[DFT (r2SCAN)] beryllium- and germanium-codoped wurtzite GaN, with 16.7% and 16.7% of cation sites occupied, respectively, fully relaxed Ga32Be8Ge8N48 supercell, one special quasi-random structure (remark: the same calculation in r2SCAN+rVV10 missed its lab check): electronic dielectric constant in the basal plane = 5.30, ε∞ (E ∥ c) = 5.48
[DFT-LDA] wurtzite ZnO with 25% Cd on the cation sublattice, (0001) film, biaxial strain ε = 0%, one quasi-random cation arrangement in a Zn36Cd12O48 cell (remark: the same calculation in r2SCAN+rVV10 missed its lab check; the gap is narrow, which makes responses unsure): electronic dielectric constant in the basal plane = 6.52, ε∞ (E ∥ c) = 6.30